DFT results

With r2SCAN+D3(BJ)-ATM, we obtain for KRbH2F4 (space group I422) a calculated energy gap of 7.86 eV. Calculations on Ag3TaS3Te (space group R3m) with rev-vdW-DF2 yield an average electron effective mass of 0.49 mₑ.